With r2SCAN, we obtain for an O atom (bonded to 2 Ga and 1 Zn; 3.85 Å from the defect) at an O vacancy (charge 0; the missing O was bonded to 1 In, 1 Ga and 2 Zn; nearest metals In at 1.9 Å, Zn at 2.0 Å, Zn at 2.2 Å, Ga at 2.3 Å and Zn at 3.6 Å) in InGaZnO₄ in a low-density amorphous state at 5.53 g/cm³ (remark: not checked against measurements; a learned potential made the glass; with the core hole its sign may differ) an initial-state O 1s core-level binding energy shift relative to the O average in the defect-free film of -0.24 eV and a ΔE_B(O 1s, initial state) with respect to the same site in the defect-free cell of -0.06 eV.